Relaxed structures from a DFT study of interstitial O near the interface of Al2O3 on Al0.25Ga0.75N(0001)

They can include metastable forms and reference structures, such as a clean host or a free molecule. Learned potentials proposed many of the starting structures, and made any amorphous part.

A periodic cell (Al71Ga56H4N75O79), relaxed in r2SCAN:
285
Lattice="11.4785 0 0 -0.4415 11.47 0 -0.3357 -0.4538 23.5157" pbc="T T T"
N 3.475 0.891 0.025
N 5.558 3.181 0.044
N 2.512 4.005 0.136
N 10.932 4.802 0.12
N 7.826 5.498 0.08
N 0.785 10.097 0.077
N 0.336 1.689 0.199
N 8.705 2.401 0.157
N 4.695 6.29 0.23
N 6.906 8.596 0.202
N 6.517 0.167 0.323
N 1.718 7.087 0.29
N 10.024 7.851 0.339
N 3.934 9.327 0.273
N 9.096 10.93 0.333
Al 5.156 1.462 0.737
Ga 2.16 2.183 0.73
Ga 7.332 3.723 0.697
Ga 10.455 3.015 0.753
Ga 4.302 4.466 0.784
Ga 1.199 5.261 0.815
Ga 9.553 6.008 0.819
Ga 6.523 6.768 0.799
Ga 2.549 10.626 0.768
Ga 10.937 11.347 0.812
Al 8.263 0.724 0.886
Al 3.467 7.576 0.862
Ga 0.337 8.359 0.864
Ga 8.65 9.1 0.909
Al 5.649 9.84 0.873
N 5.145 1.405 2.677
N 2.124 2.179 2.704
N 10.485 2.982 2.705
N 7.369 3.737 2.693
N 4.288 4.5 2.739
N 6.497 6.809 2.749
N 3.371 7.569 2.745
N 2.526 10.68 2.727
N 8.212 0.694 2.763
N 1.21 5.316 2.766
N 9.583 6.025 2.771
N 0.366 8.318 2.801
N 8.699 9.103 2.825
N 5.636 9.904 2.758
N 10.92 11.384 2.752
Al 6.476 0.197 3.347
Al 3.416 0.944 3.338
Ga 5.611 3.205 3.329
Ga 2.518 3.988 3.347
Ga 0.333 1.711 3.354
Ga 8.706 2.486 3.357
Ga 10.918 4.758 3.385
Ga 7.804 5.513 3.368
Ga 4.726 6.295 3.362
Al 1.654 7.059 3.382
Ga 10.041 7.818 3.391
Ga 6.926 8.59 3.415
Ga 3.843 9.376 3.352
Ga 0.779 10.128 3.398
Ga 9.135 10.904 3.397
N 6.489 0.201 5.246
N 3.374 0.915 5.252
N 0.271 1.74 5.308
N 8.748 2.494 5.314
N 5.612 3.236 5.285
N 2.508 3.997 5.298
N 10.887 4.722 5.343
N 7.776 5.561 5.319
N 4.766 6.335 5.318
N 1.633 7.058 5.277
N 10.002 7.853 5.341
N 3.809 9.405 5.301
N 0.791 10.145 5.341
N 9.138 10.856 5.348
N 6.959 8.576 5.365
Ga 8.255 0.7 5.931
Ga 5.142 1.453 5.905
Ga 2.057 2.207 5.929
Ga 7.384 3.751 5.924
Ga 4.285 4.53 5.89
Ga 1.181 5.279 5.94
Ga 9.567 6.042 5.931
Al 6.5 6.822 5.924
Ga 3.398 7.6 5.917
Ga 0.314 8.347 5.941
Al 8.703 9.104 5.935
Ga 5.603 9.887 5.913
Al 2.517 10.65 5.918
Ga 11.355 -0.065 5.96
Al 10.465 2.974 5.952
N 4.225 4.533 7.831
N 6.504 6.825 7.817
N 8.721 9.121 7.829
N 2.528 10.63 7.813
N -0.093 -0.029 7.915
N 8.256 0.731 7.889
N 5.121 1.485 7.856
N 2.005 2.248 7.897
N 10.45 2.924 7.863
N 7.404 3.72 7.875
N 1.2 5.261 7.906
N 9.569 6.032 7.874
N 3.401 7.652 7.869
N 0.31 8.343 7.891
N 5.555 9.902 7.856
Ga 5.593 3.285 8.44
Al 2.51 3.995 8.432
Ga 4.723 6.334 8.424
Ga 6.932 8.647 8.444
Ga 6.469 0.222 8.489
Ga 3.345 0.949 8.482
Al 0.282 1.709 8.536
Al 8.703 2.471 8.489
Ga 10.864 4.74 8.499
Ga 7.8 5.529 8.503
Ga 1.646 7.081 8.499
Ga 10.019 7.814 8.508
Al 3.825 9.413 8.461
Ga 0.772 10.124 8.541
Ga 9.165 10.906 8.508
N 2.554 4.003 10.316
N 3.827 9.468 10.346
N 6.416 0.257 10.441
N 3.303 0.93 10.441
N 8.718 2.49 10.379
N 5.54 3.362 10.377
N 4.73 6.332 10.359
N 6.911 8.737 10.377
N 9.195 10.907 10.449
N 0.241 1.703 10.49
N 10.829 4.715 10.464
N 7.765 5.53 10.465
N 1.668 7.067 10.473
N 10.022 7.775 10.456
N 0.817 10.081 10.511
Ga 5.064 1.568 10.933
Al 4.24 4.624 10.924
Ga 1.181 5.242 10.874
Ga 2.009 2.258 11.02
Ga 7.333 3.706 11.022
Ga 6.482 6.905 10.959
Ga 3.462 7.672 10.974
Ga 8.723 9.14 11.011
Al 5.562 9.96 10.988
Ga 8.24 0.695 11.084
Al 10.407 2.958 11.056
Ga 0.306 8.289 11.117
Al 2.532 10.643 11.109
Ga -0.087 -0.152 11.217
Ga 9.508 6.019 11.172
H 8.275 0.57 12.604
O 4.628 2.189 12.672
O 3.924 4.826 12.7
O 1.024 5.116 12.699
O 6.606 7.372 12.726
O 5.339 9.964 12.716
O 7.307 3.147 12.847
O 3.86 7.67 12.782
O 9.096 8.999 12.834
O 1.857 2.667 12.938
O 10.386 3.018 12.88
O 2.626 10.816 12.882
O 9.003 6.117 13.019
O 0.217 7.959 13.029
O -0.224 10.838 13.047
Al 3.443 3.247 13.423
Al 8.186 7.67 13.545
Al 0.435 3.683 13.675
Al 5.377 8.409 13.691
Al 3.879 6.248 13.783
Al 0.772 6.468 13.792
Al 5.906 2.508 13.9
Al 8.801 2.806 13.852
Al 10.646 9.275 13.92
Al 4.209 10.909 13.885
O 5.956 0.699 14.237
Al 1.359 11.138 14.248
O 8.907 1.179 14.585
O -0.37 5.426 14.642
O 2.338 6.253 14.667
Al 9.316 5.724 14.813
O 7.035 8.55 14.758
O 4.463 3.45 14.858
O 5.085 6.845 14.883
O 4.471 9.463 14.938
O 9.564 7.594 15.026
O 3.434 0.249 15.111
O 0.699 0.798 15.149
O 9.121 3.971 15.096
O 0.799 9.614 15.11
Al 10.402 0.422 15.215
O 9.602 10.18 15.16
O 7.021 2.72 15.284
Al 7.252 0.892 15.425
O 0.836 3.414 15.396
O 7.511 5.813 15.567
Al 8.137 9.469 15.838
Al 6.515 7.23 16
Al 7.578 4.118 16.249
Al -0.128 4.762 16.361
Al 2.35 6.358 16.446
O 7.341 10.913 16.407
Al 4.337 0.687 16.563
Al 0.647 1.977 16.579
Al 4.407 3.838 16.599
Al 4.072 9.035 16.562
O 10.42 1.288 16.743
O 2.553 8.109 16.726
Al 1.012 9.108 16.779
O 6.052 1.066 16.893
O 9.749 5.682 16.876
O 0.746 6.146 16.942
Al 9.661 7.452 16.955
O 8.003 8.146 17.022
O 3.787 2.28 17.193
O 3.295 5.1 17.246
O 5.322 7.919 17.239
O 5.976 4.341 17.277
O 10.826 8.762 17.317
O 3.931 10.579 17.447
O -0.161 3.419 17.579
O 8.542 3.688 17.728
Al 7.144 0.197 17.909
Al 9.657 2.354 17.915
O 1.546 1.341 18.064
O 1.561 9.789 18.389
O 8.486 1.067 18.55
Al 9.09 5.233 18.609
Al 3.259 2.244 18.896
O 9.735 7.117 18.908
Al 5.067 7.557 18.956
Al 10.292 9.202 18.99
Al 1.521 -0.098 19.13
Al 5.896 4.526 19.088
O 5.921 10.673 19.131
O 2.1 3.612 19.244
O 8.686 10.003 19.214
O -0.637 10.923 19.187
Al 2.922 5.224 19.267
O 4.644 5.892 19.301
O 3.747 8.689 19.345
Al 4.101 10.529 19.301
Al 0.271 3.348 19.364
O 1.693 6.562 19.386
Al 9.82 0.375 19.547
O 3.422 0.512 19.515
O 10.535 2.046 19.476
O 10.649 4.834 19.547
O 4.79 3.174 19.564
O 7.528 5.118 19.603
Al 1.946 8.362 19.56
Al -0.173 6.573 19.723
Al 7.125 9.554 19.734
O 6.494 7.971 19.827
O 0.122 8.428 19.983
O 1.576 -0.353 21.036
O 6.697 1.987 21.227
O 0.528 3.495 21.243
O 3.033 5.04 21.199
O 3.985 10.516 21.236
O 9.256 0.52 21.273
O 3.377 2.204 21.432
Al 5.213 2.847 21.446
O 5.781 4.674 21.436
O 2.035 8.581 21.383
O 8.919 3.761 21.487
Al 7.579 5.043 21.537
O 10.822 6.292 21.486
O 7.232 9.65 21.504
Al 3.173 0.371 21.567
O 8.015 6.834 21.626
O 4.818 7.538 21.627
O 10.01 9.199 21.633
Al 0.46 9.512 21.649
Al 10.579 4.463 21.715
Al 8.316 2.034 21.777
Al 2.219 3.557 21.773
Al 6.614 7.975 21.778
Al 4.456 5.801 21.885
Al 3.662 8.899 21.925
Al 9.622 7.46 22.027
Al 8.731 10.395 22.031
H -0.003 1.216 22.693
H 6.204 -0.308 22.813
H 1.345 6.657 22.785

A periodic cell (Al142Ga112H8N150O159, charge +1, net moment 1 μB), relaxed in HSE06:
571
Lattice="11.037 11.47 0 -11.92 11.47 0 -0.3357 -0.4538 23.5157" pbc="T T T"
N -8.432 12.36 0.023
N 3.044 12.356 0.018
N 5.13 14.65 0.045
N 2.527 4.002 0.128
N -0.533 4.796 0.123
N -3.642 5.496 0.073
N 0.797 10.092 0.068
N -6.346 14.653 0.053
N 2.084 15.47 0.121
N -0.973 16.266 0.118
N -4.081 16.967 0.075
N 0.359 21.564 0.068
N 0.354 1.685 0.209
N 4.707 6.291 0.213
N -4.564 8.596 0.191
N 6.916 8.595 0.192
N -0.089 13.154 0.206
N -3.2 13.871 0.16
N 8.276 13.869 0.157
N 4.264 17.763 0.208
N 1.729 7.081 0.291
N -1.444 7.846 0.334
N -7.535 9.332 0.257
N 3.941 9.328 0.257
N -2.369 10.925 0.333
N 9.112 10.924 0.332
N -5.39 11.637 0.326
N 6.088 11.634 0.322
N 1.289 18.554 0.285
N -1.882 19.317 0.33
Al -6.75 12.933 0.732
Al 4.726 12.93 0.727
Ga -9.74 13.652 0.729
Ga 1.737 13.65 0.724
Ga -4.575 15.191 0.691
Ga 6.899 15.19 0.686
Ga -1.009 3.006 0.752
Ga 1.217 5.255 0.81
Ga -1.915 6.002 0.809
Ga -4.947 6.767 0.781
Ga -8.915 10.627 0.761
Ga 2.561 10.625 0.76
Ga -0.527 11.341 0.81
Ga -1.447 14.478 0.753
Ga -7.603 15.936 0.774
Ga 3.873 15.936 0.767
Ga 0.777 16.726 0.804
Ga -2.352 17.472 0.808
Ga -5.385 18.236 0.784
Al 3.04 19.047 0.848
Ga -0.966 22.81 0.808
Al 3.482 7.574 0.851
Ga 0.349 8.355 0.855
Ga -2.819 9.097 0.901
Ga 8.662 9.095 0.899
Al -5.819 9.839 0.865
Al 5.658 9.836 0.863
Al -3.642 12.191 0.886
Al 7.835 12.189 0.881
Ga -0.089 19.825 0.854
N -0.976 2.969 2.707
N 4.307 4.491 2.74
N -4.967 6.802 2.737
N 6.514 6.799 2.742
N 3.391 7.559 2.74
N -8.935 10.671 2.724
N 2.542 10.668 2.723
N -6.757 12.867 2.68
N 4.719 12.864 2.673
N -9.775 13.642 2.71
N 1.704 13.64 2.701
N -1.411 14.441 2.708
N -4.529 15.197 2.695
N 6.944 15.197 2.687
N 3.864 15.962 2.727
N 2.948 19.034 2.736
N 1.23 5.301 2.769
N -1.879 6.015 2.765
N 0.384 8.308 2.797
N -2.764 9.093 2.819
N 8.716 9.09 2.817
N -5.828 9.894 2.753
N 5.649 9.89 2.75
N -0.538 11.371 2.753
N 10.94 11.37 2.752
N -3.687 12.155 2.766
N 7.789 12.152 2.76
N 0.79 16.774 2.759
N -2.315 17.484 2.764
N -0.056 19.779 2.796
Ga 0.352 1.697 3.345
Ga 2.542 3.977 3.349
Ga -7.619 9.368 3.347
Ga 3.858 9.367 3.346
Al -5.426 11.655 3.34
Al 6.049 11.653 3.334
Al -8.483 12.401 3.335
Al 2.992 12.401 3.334
Ga 8.278 13.945 3.347
Ga -6.287 14.665 3.323
Ga 5.184 14.664 3.315
Ga 2.099 15.446 3.341
Ga 4.3 17.755 3.349
Ga -0.546 4.746 3.372
Ga -3.662 5.504 3.352
Ga 4.746 6.285 3.353
Al 1.673 7.047 3.372
Ga -1.421 7.808 3.377
Ga -4.536 8.581 3.404
Ga 6.945 8.58 3.402
Ga 0.8 10.117 3.396
Ga -2.323 10.891 3.392
Ga 9.153 10.889 3.386
Ga -0.083 13.168 3.352
Ga -3.19 13.947 3.353
Ga -0.977 16.218 3.378
Ga -4.093 16.974 3.356
Al 1.233 18.515 3.373
Ga -1.858 19.276 3.379
Ga 0.361 21.586 3.395
N 6.068 11.645 5.237
N -5.408 11.653 5.245
N 0.295 1.718 5.307
N -2.713 2.473 5.308
N 2.536 3.977 5.319
N -0.572 4.704 5.337
N -3.685 5.544 5.307
N -6.696 6.315 5.308
N 4.791 6.314 5.319
N 1.656 7.038 5.274
N -1.454 7.838 5.331
N -7.647 9.389 5.302
N 3.83 9.382 5.3
N -10.659 10.127 5.344
N 0.817 10.125 5.344
N -2.313 10.839 5.347
N 9.162 10.837 5.34
N -8.52 12.366 5.257
N 2.954 12.363 5.253
N -0.133 13.19 5.311
N -3.139 13.944 5.316
N -6.278 14.686 5.29
N 5.19 14.683 5.275
N 2.094 15.445 5.296
N -0.997 16.177 5.34
N -4.11 17.014 5.313
N 1.216 18.505 5.274
N -1.89 19.306 5.332
N -4.5 8.565 5.357
N 6.981 8.562 5.356
Ga 2.078 2.175 5.918
Al -0.995 2.952 5.932
Ga -4.08 3.733 5.908
Ga 4.324 4.509 5.887
Ga 1.195 5.262 5.92
Ga -1.896 6.03 5.907
Al -4.963 6.809 5.903
Al 6.533 6.806 5.905
Ga -8.058 7.583 5.911
Ga 3.422 7.58 5.912
Ga 0.335 8.33 5.931
Al -2.754 9.086 5.926
Al 8.73 9.083 5.921
Ga -5.854 9.871 5.912
Ga 5.622 9.866 5.907
Al -8.935 10.631 5.923
Al 2.543 10.629 5.922
Ga -3.64 12.15 5.922
Ga 7.831 12.146 5.914
Ga -6.75 12.901 5.904
Ga 4.724 12.898 5.893
Ga 1.65 13.661 5.939
Al -1.415 14.427 5.941
Ga -4.499 15.204 5.914
Ga 3.868 15.977 5.884
Ga 0.777 16.723 5.945
Ga -2.316 17.495 5.919
Ga -0.1 19.796 5.932
Ga -0.103 -0.089 5.951
Ga -0.537 11.389 5.957
N -1.005 2.896 7.849
N -4.963 6.815 7.793
N 6.544 6.807 7.796
N -2.734 9.098 7.825
N 8.753 9.095 7.819
N -8.919 10.617 7.831
N 2.561 10.599 7.825
N 4.709 12.913 7.845
N 3.819 15.969 7.827
N -0.072 -0.06 7.912
N 2.029 2.214 7.907
N -4.059 3.702 7.863
N 4.27 4.498 7.857
N 1.211 5.229 7.911
N -1.889 6.017 7.85
N -8.054 7.63 7.866
N 3.427 7.61 7.874
N 0.339 8.31 7.884
N -5.901 9.886 7.862
N 5.574 9.87 7.858
N -0.503 11.416 7.917
N -3.641 12.174 7.884
N 7.828 12.167 7.875
N -6.771 12.928 7.866
N 1.616 13.695 7.919
N -1.412 14.374 7.854
N -4.468 15.171 7.871
N 0.808 16.697 7.925
N -2.298 17.481 7.866
N -0.096 19.787 7.884
Al 2.54 3.969 8.326
Al -2.761 2.441 8.447
Ga -6.735 6.301 8.409
Ga 4.774 6.311 8.409
Ga -4.527 8.623 8.433
Ga 6.963 8.628 8.422
Al -3.154 13.91 8.449
Ga -6.27 14.709 8.439
Ga 5.168 14.704 8.431
Al 0.295 1.676 8.522
Ga -0.623 4.71 8.468
Ga -3.666 5.526 8.456
Ga 1.67 7.051 8.492
Ga -1.434 7.792 8.497
Al -7.627 9.383 8.464
Al 3.849 9.371 8.469
Ga -10.678 10.094 8.53
Ga 0.803 10.091 8.529
Ga -2.287 10.883 8.494
Ga 9.179 10.881 8.489
Ga -5.424 11.668 8.505
Ga 6.045 11.659 8.492
Ga -8.537 12.401 8.504
Ga 2.949 12.387 8.504
Al -0.106 13.154 8.538
Al 2.126 15.438 8.474
Ga -1.008 16.186 8.503
Ga -4.068 16.993 8.47
Ga 1.234 18.524 8.502
Ga -1.862 19.264 8.502
N -2.751 2.457 10.33
N 2.314 3.885 10.263
N -6.731 6.283 10.332
N 4.86 6.352 10.328
N -3.086 13.907 10.334
N -0.737 4.684 10.447
N -3.719 5.541 10.405
N -4.548 8.707 10.37
N 6.959 8.744 10.358
N -7.629 9.425 10.363
N 3.845 9.394 10.37
N -2.259 10.872 10.44
N 9.191 10.879 10.437
N -6.205 14.74 10.376
N 5.139 14.739 10.368
N 2.206 15.446 10.386
N -4.092 17.006 10.432
N 0.207 1.636 10.486
N 1.689 6.999 10.473
N -1.423 7.748 10.45
N -10.633 10.049 10.502
N 0.849 10.031 10.497
N -5.471 11.693 10.47
N 6 11.674 10.452
N -8.572 12.398 10.492
N 2.924 12.35 10.475
N -0.118 13.136 10.492
N -1.036 16.164 10.479
N 1.249 18.501 10.477
N -1.855 19.233 10.453
Ga -4.106 3.716 10.907
Ga 0.978 5.292 10.911
Ga -4.397 15.153 10.93
Ga 0.8 16.671 10.89
Al -1.095 2.913 11.045
Ga -5.006 6.881 10.956
Ga 6.591 6.952 10.959
Ga -7.992 7.604 10.97
Ga 3.506 7.581 10.991
Ga -2.737 9.105 11
Ga 8.758 9.112 11.007
Al -5.889 9.919 10.989
Al 5.582 9.915 10.989
Ga -6.792 13.016 11.046
Ga 4.673 12.982 11.021
Al -1.421 14.389 11.044
Al 3.929 16.033 10.985
Ga 0.33 8.264 11.148
Al -8.925 10.595 11.11
Al 2.55 10.593 11.108
Ga -3.629 12.141 11.061
Ga 7.81 12.148 11.052
Ga 1.654 13.694 11.066
Al -7.048 16.186 11.12
Ga -0.098 19.721 11.148
Ga 1.926 2.029 11.154
O 3.189 4.184 11.21
Ga -2.023 6.026 11.171
Ga -12.026 11.236 11.188
Ga -0.499 11.278 11.183
Ga -2.357 17.484 11.185
H -3.579 12.137 12.599
H 7.859 12.172 12.592
O 1.093 4.985 12.695
O -4.879 7.362 12.719
O 6.643 7.411 12.727
O -6.149 9.919 12.728
O 5.319 9.925 12.728
O 6.88 14.843 12.739
O 0.734 16.467 12.72
O 3.922 7.441 12.78
O -7.598 7.491 12.771
O -2.397 8.947 12.819
O 4.302 13.479 12.844
O -7.17 13.55 12.849
O -4.509 14.761 12.755
O 4.287 16.229 12.753
O -2.816 20.442 12.826
O -1.109 2.974 12.864
O -8.881 10.805 12.9
O 2.582 10.774 12.9
O -1.472 14.436 12.871
O -6.832 16.333 12.863
O 1.841 2.416 12.998
O -2.493 6.109 13.01
O 0.252 7.854 13.042
O -0.24 10.712 12.988
O 1.453 13.899 12.99
O -2.902 17.593 13.013
O -0.673 22.206 12.994
O -0.188 19.348 13.05
Al -3.323 7.65 13.56
Al 5.247 14.847 13.629
Al -3.726 19.14 13.58
Al 0.446 3.586 13.686
Al -6.152 8.306 13.696
Al 5.348 8.325 13.71
Al -6.139 14.838 13.666
Al 0.102 15.037 13.672
Al -2.762 2.85 13.767
Al 4.084 6.028 13.841
Al 0.858 6.363 13.802
Al -7.307 10.75 13.839
Al 4.153 10.76 13.845
Al -3.094 14.299 13.764
Al 3.561 17.52 13.792
Al 0.409 17.844 13.79
Al -0.896 9.177 13.954
Al 2.896 13.616 13.986
Al -8.591 13.674 13.983
Al -1.318 20.669 13.96
Al 1.146 11.129 14.185
Al -10.326 11.166 14.196
O -0.364 5.329 14.581
O 2.453 6.131 14.622
O -3.198 12.737 14.631
O 8.263 12.74 14.62
O -0.791 16.819 14.595
O 1.983 17.64 14.651
Al -2.145 5.704 14.8
O -4.501 8.565 14.754
O 6.998 8.587 14.77
O -6.351 11.886 14.808
O 5.128 11.873 14.825
O -7.766 15.057 14.826
Al -2.572 17.176 14.801
O -6.364 6.79 14.908
O -7.225 9.32 14.869
O 4.254 9.325 14.868
O 3.732 14.973 14.851
O 5.131 6.835 14.956
O -1.868 7.594 14.984
O 2.695 12.122 14.975
O -8.793 12.179 14.974
O -2.301 19.076 14.992
O 0.458 0.804 15.075
O -2.446 3.956 15.055
O 0.749 9.62 15.115
O -1.987 10.184 15.119
O 9.505 10.201 15.127
O 0.027 12.252 15.077
O -5.204 14.375 15.123
O 6.287 14.376 15.069
O -2.878 15.425 15.055
O 0.324 21.126 15.124
Al -1.724 11.901 15.273
Al 9.743 11.925 15.266
O 0.852 3.355 15.398
Al -4.845 12.544 15.449
Al 6.627 12.547 15.445
O 0.421 14.816 15.404
O -3.949 5.852 15.538
O -4.38 17.331 15.539
Al -3.458 9.539 15.844
Al 8.039 9.555 15.86
Al -4.96 7.241 16.008
Al 6.549 7.263 16.032
Al -3.969 4.138 16.189
Al -4.396 15.619 16.198
Al -0.107 4.751 16.332
Al -0.545 16.209 16.331
Al 2.389 6.352 16.397
O -4.189 11.007 16.413
O 7.299 11.02 16.425
Al -7.382 12.228 16.354
Al 4.1 12.218 16.363
Al 1.929 17.819 16.422
Al 0.564 1.94 16.564
Al -7.439 9.033 16.559
Al 4.055 9.034 16.558
Al 0.127 13.397 16.565
Al -7.553 15.343 16.585
Al 3.917 15.319 16.594
O -8.952 8.102 16.729
O 2.543 8.099 16.715
O -1.155 1.304 16.78
O -1.713 5.69 16.816
O 0.755 6.181 16.793
Al 0.999 9.083 16.768
O -1.59 12.754 16.784
O -2.158 17.158 16.817
Al 0.562 20.582 16.776
Al -1.823 7.469 16.911
O 0.31 17.616 16.861
Al -2.25 18.937 16.919
O -3.481 8.168 16.976
O -5.752 12.793 17.042
O 5.732 12.812 17.041
O -3.905 19.648 16.989
O -8.085 13.745 17.118
O 3.383 13.722 17.136
O -6.16 7.948 17.222
O 5.34 7.971 17.244
O -5.977 15.896 17.235
O 5.497 15.875 17.231
O 3.274 5.116 17.285
O -0.667 8.774 17.303
O -7.519 10.666 17.295
O 3.972 10.661 17.308
O 2.835 16.577 17.287
O -1.098 20.25 17.305
O -0.182 3.428 17.558
O -0.633 14.882 17.556
O -2.974 3.711 17.671
O -3.413 15.176 17.676
Al -4.741 11.749 17.94
Al 6.737 11.764 17.945
Al -1.854 2.394 17.961
O -10.389 12.803 17.995
O 1.082 12.795 18.006
Al -2.293 13.855 17.956
O -9.904 9.808 18.364
O 1.566 9.792 18.355
Al -2.394 5.25 18.566
O -3.418 12.575 18.648
Al -2.83 16.716 18.567
O 8.062 12.585 18.659
Al -8.652 13.709 18.799
Al 2.821 13.698 18.815
O -1.752 7.107 18.86
Al -6.41 7.586 18.946
O -2.183 18.578 18.86
Al 5.07 7.591 18.957
Al -1.193 9.218 18.974
Al -1.628 20.692 18.977
O -5.571 10.702 19.092
O 5.913 10.713 19.1
Al -10.386 11.391 19.102
Al 1.088 11.376 19.1
Al -6.03 16.022 19.057
Al 5.448 16.015 19.055
O 2.112 3.596 19.216
Al 2.928 5.226 19.247
O -2.792 10.018 19.22
O 8.693 10.023 19.226
Al -7.391 10.573 19.216
Al 4.093 10.569 19.223
O -0.629 10.927 19.183
O 1.667 15.061 19.218
Al 2.488 16.689 19.247
O -1.065 22.405 19.18
Al 0.285 3.375 19.345
O 4.648 5.926 19.301
O 1.673 6.562 19.343
O -7.734 8.735 19.262
O 3.739 8.733 19.273
Al -0.159 14.836 19.343
O 4.208 17.391 19.298
O 1.246 18.035 19.357
O -0.907 2.07 19.483
O -0.834 4.847 19.504
Al 1.941 8.366 19.529
O -8.516 12.002 19.469
O 2.959 11.989 19.475
O -1.357 13.534 19.486
O -7.135 14.669 19.528
O 4.342 14.664 19.53
O -1.271 16.312 19.504
Al 1.506 19.839 19.529
O -3.951 5.119 19.578
Al -2.068 11.866 19.573
Al 9.415 11.871 19.574
O -4.389 16.592 19.579
Al -0.191 6.578 19.707
Al -4.367 9.601 19.733
Al 7.116 9.608 19.735
Al -0.621 18.045 19.699
O -4.988 8.014 19.814
O 6.493 8.02 19.822
O 0.112 8.429 19.961
O -0.321 19.902 19.957
O -10.332 11.126 21.02
O 1.144 11.115 21.019
O 0.548 3.538 21.225
O 3.04 5.045 21.177
O -7.499 10.532 21.192
O 3.981 10.526 21.198
O -5.213 13.474 21.229
O 6.267 13.475 21.226
O 0.103 15 21.223
O 2.601 16.508 21.175
O -9.432 8.589 21.347
O 2.042 8.579 21.349
O -2.636 11.999 21.295
O 8.851 12.002 21.297
O -8.515 13.676 21.436
O 2.959 13.669 21.429
Al -6.701 14.328 21.417
Al 4.776 14.326 21.418
O 5.344 16.15 21.424
O -6.134 16.151 21.424
O -2.549 3.767 21.482
Al -3.896 5.044 21.517
O -0.674 6.289 21.466
O -4.247 9.673 21.502
O 7.237 9.676 21.505
Al 2.738 11.841 21.55
O -2.992 15.237 21.482
Al -4.335 16.516 21.518
O -1.11 17.759 21.46
O -3.469 6.841 21.612
O -6.663 7.558 21.602
O 4.818 7.556 21.605
O -1.462 9.197 21.632
Al 0.47 9.515 21.633
Al -8.738 11.849 21.553
O -3.907 18.313 21.613
O -1.896 20.669 21.629
Al 0.034 20.99 21.632
Al -0.892 4.466 21.721
Al -1.333 15.935 21.715
Al 2.24 3.559 21.757
Al -4.862 7.991 21.761
Al 6.62 7.993 21.763
Al -3.597 13.51 21.779
Al 7.882 13.509 21.777
Al 1.796 15.024 21.752
Al 4.463 5.812 21.861
Al -7.812 8.924 21.906
Al 3.663 8.918 21.905
Al 4.021 17.282 21.857
Al -1.861 7.461 22.023
Al -2.737 10.395 22.03
Al 8.748 10.397 22.028
Al -2.296 18.931 22.019
H 0.014 1.209 22.705
H -0.433 12.678 22.702
H 1.364 6.65 22.788
H -5.697 11.163 22.818
H 5.78 11.158 22.814
H 0.923 18.124 22.782
